Calculated properties

[LAK on r²SCAN geometries] heavily tungsten-doped β-Ga2O3 (C2/m) with dopants occupying 4.17% of the gallium sites (1.6×10²¹ atoms/cm³), periodic array of neutral dopants, site beside 6 O, at the undoped r2SCAN lattice, site symmetry m, no spin-orbit coupling (remark: not checked against measurements; dopant states pin the Fermi level, so the carrier count is an estimate): mean energy of the majority-spin W d level in the conduction band (above the valence band edge) = 3.52 eV, bottom of the majority-spin W d level in the conduction band (above the valence band edge) = 3.43 eV, top of the majority-spin W d level in the conduction band (above the valence band edge) = 3.60 eV, filling of the majority-spin W d level in the conduction band = 96 %, share on W of the majority-spin W d level in the conduction band = 78 %